Simulation summary

At the r2SCAN+U level, Nb3O8V (space group Cm, monoclinic) shows a single-crystal elastic constant C46 of -0.1 GPa.
At the r2SCAN+U level, Cu2NiO4 (space group C2/m, monoclinic) (remark: elastically unstable) shows a single-crystal elastic constant C11 of 97.7 GPa, a single-crystal elastic constant C12 of 46.0 GPa, a single-crystal elastic constant C13 of 51.1 GPa, a single-crystal elastic constant C22 of 264 GPa, a single-crystal elastic constant C23 of 50.7 GPa and a single-crystal elastic constant C33 of 189 GPa.
At the DFT (r2SCAN) level, Ag3Zn5 (space group Cmmm) shows a single-crystal elastic constant C44 of 4.5 GPa, a single-crystal elastic constant C55 of 67.3 GPa and a single-crystal elastic constant C66 of 65.1 GPa.
According to DFT (r2SCAN), CrCu4Se4 (space group I-42m, tetragonal) has a single-crystal elastic constant C11 of 91.8 GPa, a single-crystal elastic constant C12 of 50.9 GPa, a single-crystal elastic constant C13 of 55.7 GPa, a single-crystal elastic constant C33 of 97.7 GPa, a single-crystal elastic constant C44 of 29.6 GPa and a single-crystal elastic constant C66 of 36.9 GPa.
According to DFT (r2SCAN), Ru2SiTa (space group I4/mmm, tetragonal) has a single-crystal elastic constant C11 of 356 GPa, a single-crystal elastic constant C12 of 282 GPa, a single-crystal elastic constant C13 of 204 GPa, a single-crystal elastic constant C33 of 388 GPa, a single-crystal elastic constant C44 of 100 GPa and a single-crystal elastic constant C66 of 191 GPa.
At the DFT (r2SCAN) level, Ho2Si4Ti3 (space group P41212, tetragonal) shows a single-crystal elastic constant C11 of 217 GPa, a single-crystal elastic constant C12 of 80.2 GPa, a single-crystal elastic constant C13 of 60.0 GPa, a single-crystal elastic constant C33 of 252 GPa, a single-crystal elastic constant C44 of 82.5 GPa and a single-crystal elastic constant C66 of 108 GPa.
At the DFT (r2SCAN) level, ordered Mn3Ge0.5Si0.5 (space group Amm2, orthorhombic) shows a single-crystal elastic constant C44 of 86.0 GPa, a single-crystal elastic constant C55 of 54.9 GPa and a single-crystal elastic constant C66 of 57.7 GPa.
According to r2SCAN+rVV10, AlCa2F9Pb (space group P-1, triclinic) has a single-crystal elastic constant C11 of 117 GPa, a single-crystal elastic constant C12 of 45.4 GPa, a single-crystal elastic constant C13 of 41.9 GPa, a single-crystal elastic constant C22 of 117 GPa, a single-crystal elastic constant C23 of 41.4 GPa and a single-crystal elastic constant C33 of 143 GPa.
According to DFT (r2SCAN), Ga3Ti2Zr3 (space group P63/mcm, hexagonal) has a single-crystal elastic constant C11 of 244 GPa, a single-crystal elastic constant C12 of 88.4 GPa, a single-crystal elastic constant C13 of 47.2 GPa, a single-crystal elastic constant C33 of 217 GPa and a single-crystal elastic constant C44 of 65.7 GPa.
According to r2SCAN+rVV10, ordered CdSnSb1.5P0.5 (space group C2, monoclinic) has a single-crystal elastic constant C46 of -0.1 GPa.
At the DFT (r2SCAN) level, GaHf3Ru4 (space group Pmmm, orthorhombic) shows a single-crystal elastic constant C44 of 123 GPa, a single-crystal elastic constant C55 of 94.4 GPa and a single-crystal elastic constant C66 of 89.9 GPa.
At the DFT (r2SCAN) level, Al3CrHf2 (space group R-3m, rhombohedral) shows a single-crystal elastic constant C11 of 244 GPa, a single-crystal elastic constant C12 of 53.8 GPa, a single-crystal elastic constant C13 of 65.4 GPa, a single-crystal elastic constant C33 of 254 GPa, a single-crystal elastic constant C44 of 106 GPa and a single-crystal elastic constant C14 of -0.6 GPa.
At the DFT (r2SCAN) level, Ag2BaLa (space group Pmn21, orthorhombic) shows a single-crystal elastic constant C11 of 54.2 GPa, a single-crystal elastic constant C12 of 28.9 GPa, a single-crystal elastic constant C13 of 29.4 GPa, a single-crystal elastic constant C22 of 47.7 GPa, a single-crystal elastic constant C23 of 25.9 GPa and a single-crystal elastic constant C33 of 50.0 GPa.
According to DFT (r2SCAN), Ir4NiY5 (space group P4/mmm, tetragonal) has a single-crystal elastic constant C11 of 163 GPa, a single-crystal elastic constant C12 of 104 GPa, a single-crystal elastic constant C13 of 102 GPa, a single-crystal elastic constant C33 of 189 GPa, a single-crystal elastic constant C44 of 52.7 GPa and a single-crystal elastic constant C66 of 48.7 GPa.
At the DFT (r2SCAN) level, NbVPd6 (space group P4/mmm) shows a single-crystal elastic constant C11 of 318 GPa, a single-crystal elastic constant C12 of 99.2 GPa, a single-crystal elastic constant C13 of 152 GPa, a single-crystal elastic constant C33 of 282 GPa, a single-crystal elastic constant C44 of 115 GPa and a single-crystal elastic constant C66 of 65.7 GPa.
According to r2SCAN+rVV10, C14H14CdN2O5S2 (space group C2/c) has a single-crystal elastic constant C11 of 59.0 GPa, a single-crystal elastic constant C12 of 13.2 GPa, a single-crystal elastic constant C13 of 11.1 GPa, a single-crystal elastic constant C22 of 34.9 GPa, a single-crystal elastic constant C23 of 10.6 GPa and a single-crystal elastic constant C33 of 24.2 GPa.